First-principles data

## KFe<sub>3</sub>(HAsO<sub>4</sub>)<sub>2</sub>(AsO<sub>4</sub>)<sub>2</sub> (C2/c)
r2SCAN+U results
distance to the next valence band of its spin: 0.01 eV

## Na<sub>2</sub>PmPuTe<sub>4</sub> (P2/m)
r2SCAN+rVV10 results
distance to the next valence band of its spin: 0.14 eV

## Ac3CuGa2O9 (P-3m1)
r²SCAN results
distance to the next valence band of its spin: 0.25 eV

## Rb3TlOs2O8 (P-3m1)
r²SCAN results
distance to the next valence band of its spin: 0.00 eV